{"compound": "ordered W0.5Mo0.5Si", "space_group": "P4mm", "method": "MS-PBEl", "calculated energy band gap [eV]": 0.00}
{"compound": "Cu2InAlTe4", "space_group": "I-42m", "method": "HLE17", "calculated energy band gap [eV]": 0.77}
{"compound": "CaMg5Se6", "space_group": "P31m", "method": "DD-r2SCANH", "calculated energy band gap [eV]": 4.40}
{"compound": "Ir3Si", "space_group": "I4/mcm", "system": "(101) surface, 4.4 Å film", "method": "HSE", "calculated energy band gap [eV]": 0.00}
{"compound": "ordered Hf0.25Zr0.5Ti0.25Te2", "space_group": "P2/m", "system": "two-dimensional crystal, 2 layers", "method": "HSE06+D3(BJ)", "calculated energy band gap [eV]": 0.00}
{"compound": "ordered InP0.5As0.5 (100)", "space_group": "Pca21", "system": "7.3 Å film", "method": "r²SCAN", "calculated energy band gap [eV]": 1.61}
{"compound": "Al3BAs3P", "space_group": "Cm", "method": "GW (G0W0 from r2SCAN)", "calculated energy band gap [eV]": 1.79}
{"compound": "Pt6Ga8Si (0001)", "space_group": "R-3", "system": "10.5 Å film", "method": "r²SCAN", "calculated energy band gap [eV]": 0.00}